Q: What does r2SCAN+D3(BJ)-ATM give for In2B2AsSb3 (No. 25)?
A: The atomic volume is 24 Å³ per atom.